We ran r2SCAN on monoclinic PdMnSb4 [P2/m, monoclinic] and found that its magnetic moment is 0.00 μB per atom.